Calculated properties

Cd<sub>8</sub>SSe<sub>3</sub>Te<sub>4</sub> (C2/m, No. 12) by GGA-PBEsol → E<sub>f</sub> -0.36 eV per atom
Zn<sub>4</sub>SSe<sub>2</sub>Te (Pm, No. 6) by PET-MAD-S 1.6 (machine-learned potential) → E<sub>f</sub> -0.80 eV per atom
Ge<sub>3</sub>N<sub>4</sub> (I-43d, No. 220) by RPBE (remark: doubtful: it includes the strain energy of another functional's geometry) → E<sub>f</sub> 0.21 eV per atom [experimental value: Ge3N4 (phase not stated): formation enthalpy = -65.3 kJ/mol, or -0.0967 eV/atom (298 K)]
Ga<sub>4</sub>Al<sub>3</sub>As<sub>6</sub>Bi (I-4m2, No. 119) by PBE+D3 → E<sub>f</sub> -0.32 eV per atom